DFT results

Within LDA, the Al_Ga^0 defect in ordered In0.5Ga0.25Al0.25N [I-4] (supercell size: 32 atoms, reference: pure elements) (remark: doubtful: it includes the strain energy of another functional's geometry) is found to have a formation energy of -1.81 eV.
Within SevenNet-l3i5 (machine-learned potential), the V_Ta^0 defect (site 2 of 2) in YScTa2O8 [P2] (supercell size: 24 atoms, reference: pure elements) is found to have a formation energy of 16.92 eV.
Within PBE, a neutral O interstitial in Ag2BiO3 [Pc] (24-atom cell, from the pure elements) (remark: doubtful: it includes the strain energy of another functional's geometry) is found to have a formation energy of 1.27 eV.
The Pt_i^0 defect in fcc Pt (supercell size: 27 atoms, reference: pure elements) was studied in r2SCAN, where its formation energy equals 8.14 eV.
The V_S^0 defect (site 2 of 3) in a sheet of ordered As2S1.5Se1.5 (supercell size: 30 atoms, reference: pure elements) was studied in PBE+D3(BJ), where its formation energy equals 1.52 eV.
A neutral O interstitial in Os [P63/mmc] (36-atom cell, from the pure elements) was studied in LAK (remark: doubtful: it includes the strain energy of another functional's geometry), where its formation energy equals 3.23 eV.
The V_Zr^0 defect in ZrRuO4 [Cmmm] (supercell size: 24 atoms, reference: pure elements) was studied in PET-OMat-S (machine-learned potential), where its formation energy equals 9.82 eV.
The V_Mn^0 defect in MnB2 [P6/mmm] (24-atom host supercell, Mn-rich regime) was studied in SevenNet-0 (machine-learned potential) (remark: not the ground state), where its formation energy equals 1.11 eV.
The Al_Ni^0 defect in NiCuAl [P3m1] (supercell size: 27 atoms, reference: pure elements) was studied in RPBE (remark: doubtful: it includes the strain energy of another functional's geometry), where its formation energy equals -0.38 eV.
Within r2SCAN+D3(BJ)-ATM, the V_Sr^0 defect in SrHfO3 [Pnma] (supercell size: 40 atoms, reference: pure elements) (remark: doubtful: it includes the strain energy of another functional's geometry) is found to have a formation energy of 9.99 eV.
Within RPBE, the P_i^0 defect in In5GaP4As2 [P1] (supercell size: 24 atoms, reference: pure elements) (remark: doubtful: it includes the strain energy of another functional's geometry) is found to have a formation energy of 3.41 eV.
The Li_i^0 defect in ordered Mg0.5Cd0.25Zn0.25O [P3m1] (supercell size: 32 atoms, reference: pure elements) was studied in PBE, where its formation energy equals -0.67 eV.